DFT results

## hexagonal WSi2
DFT-r2SCAN results
rigidity modulus: 166 GPa
E-modulus: 404 GPa
observed: WSi2 (I4/mmm): shear modulus 204 GPa, Young's modulus 468 GPa

## V4CoGa3 (No. 115)
DFT-r2SCAN results
rigidity modulus: 73 GPa
E-modulus: 184 GPa

## Zr5Co2Pd13 (P4/m)
DFT-r2SCAN results
rigidity modulus: 87 GPa
E-modulus: 225 GPa

## MnFe2B (No. 62)
DFT-PBEsol results
rigidity modulus: 135 GPa
E-modulus: 349 GPa